Within MS0, the (010) surface plane of Ga5Rh6Sc (Cmmm) (6.4-Å-thick slab) is found to have a DOS within ~0.2 eV of E_F of 0.550 states/eV per atom.

The (0001) surface plane of Bi3Mn2 (R-3c) (8.7-Å-thick slab) was studied in r²SCAN, where its DOS within ~0.2 eV of E_F equals 0.568 states/eV per atom, its spin polarization around the Fermi energy equals -6.82 % and its largest local magnetic moment (spin contribution) equals 4.457 μB.

Within PBEsol, Ni6In2N (Fm-3m) is found to have a DOS within ~0.2 eV of E_F of 0.659 states/eV per atom, a G_VRH of 59.32 GPa, a Hill Young's modulus E_H of 160.5 GPa, an elastic modulus C11 of 235.6 GPa, an elastic modulus C12 of 154.8 GPa and an elastic modulus C44 of 76.76 GPa.

Within HSE06, the (100) surface plane of MoNiP2Sr (I-4m2) (5.8-Å-thick slab) (remark: doubtful: a missing or small moment may come from starting with too little spin, or none) is found to have a DOS within ~0.2 eV of E_F of 0.345 states/eV per atom.

Within WC, Zr3NbCu2 (P4/mmm) is found to have a DOS within ~0.2 eV of E_F of 1.228 states/eV per atom.

IrNb8 (Fmmm) was studied in HSEsol, where its DOS within ~0.2 eV of E_F equals 0.762 states/eV per atom.

The (001) surface plane of Co6Ti5Zn (Immm) (6.2-Å-thick slab) was studied in PBEsol, where its DOS within ~0.2 eV of E_F equals 0.818 states/eV per atom and its largest local magnetic moment (spin contribution) equals 0.000 μB.

The (001) surface of Ti8ZnSb2 (C2/m) (19.1 Å film) was studied in r²SCAN, where its DOS within ~0.2 eV of E_F equals 1.171 states/eV per atom.

The (001) surface plane of Pd5V4 (I4/mmm) (5.5-Å-thick slab) was studied in r²SCAN, where its DOS within ~0.2 eV of E_F equals 1.116 states/eV per atom.

A thin film exposing the (001) face of AlSn4 (≈13 Å thick, Sn → In substitution at the outermost Sn sites) was studied in PBEsol, where its DOS within ~0.2 eV of E_F equals 0.499 states/eV per atom.

Within HSE06, the (11-20) surface plane of Co2Rh3Ru (P3m1) (5.3-Å-thick slab) is found to have a DOS within ~0.2 eV of E_F of 0.447 states/eV per atom, a spin polarization around the Fermi energy of -19.98 % and a largest local magnetic moment (spin contribution) of 2.257 μB.

Within r2SCAN+rVV10, the (110) surface plane of FeInRh2 (Fm-3m) (4.4-Å-thick slab) is found to have a DOS within ~0.2 eV of E_F of 0.509 states/eV per atom, a spin polarization around the Fermi energy of -20.67 % and a largest local magnetic moment (spin contribution) of 3.464 μB.

A thin film exposing the (001) face of Nb8Pd (roughly 14 Å in thickness, corresponding to a {110} face of the cubic parent) was studied in r²SCAN, where its DOS within ~0.2 eV of E_F equals 1.082 states/eV per atom.

The (11-20) surface plane of N2Y3 (R-3m) (6.9-Å-thick slab) was studied in GAM, where its DOS within ~0.2 eV of E_F equals 0.711 states/eV per atom.

Co2Ni4Pt3 (C2/m) was studied in HSE06, where its DOS within ~0.2 eV of E_F equals 0.317 states/eV per atom, its spin polarization around the Fermi energy equals -38.07 % and its largest local magnetic moment (spin contribution) equals 2.358 μB.

Within r²SCAN, the (10-10) surface plane of hexagonal zirconium monoxide (12.1-Å-thick slab) is found to have a DOS within ~0.2 eV of E_F of 0.469 states/eV per atom.

Within optPBE-vdW, the (100) surface plane of Al3PtRu2 (Cmmm) (8.4-Å-thick slab) is found to have a DOS within ~0.2 eV of E_F of 0.590 states/eV per atom.

The (11-20) surface plane of Co3Zn (R-3m) (3.8-Å-thick slab) was studied in PBEsol, where its DOS within ~0.2 eV of E_F equals 1.157 states/eV per atom, its spin polarization around the Fermi energy equals -68.73 % and its largest local magnetic moment (spin contribution) equals 1.887 μB.

The (010) surface of Y5ZrSb6 (C2/m) (12.8 Å film) was studied in HSE06, where its DOS within ~0.2 eV of E_F equals 0.242 states/eV per atom.

The (100) surface plane of CsCuF3 (P4/mbm) (9.7-Å-thick slab) was studied in PBEsol, where its DOS within ~0.2 eV of E_F equals 0.199 states/eV per atom, its spin polarization around the Fermi energy equals 0.44 % and its largest local magnetic moment (spin contribution) equals 0.158 μB.

Within PBEsol, the (10-10) surface plane of Fe5Sn (P-3m1) (14.2-Å-thick slab) is found to have a DOS within ~0.2 eV of E_F of 0.831 states/eV per atom, a spin polarization around the Fermi energy of -31.95 % and a largest local magnetic moment (spin contribution) of 2.533 μB.

Within PBEsol+SOC, TaCo4Ga3 (I4/mmm) is found to have a DOS within ~0.2 eV of E_F of 0.405 states/eV per atom, a largest local magnetic moment (spin contribution) of 0.604 μB and a max. abs. orbital moment on a single atom of 0.032 μB.

Within HSE06, a thin film exposing the (100) face of Sc2SnZn2 (~10 Å thick, indexed on the ordered crystal's axes, outermost Sc replaced by Hf) is found to have a DOS within ~0.2 eV of E_F of 0.585 states/eV per atom.

The (001) surface plane of InPd2Sb (P21/c) (15.4-Å-thick slab) was studied in r²SCAN, where its DOS within ~0.2 eV of E_F equals 0.363 states/eV per atom.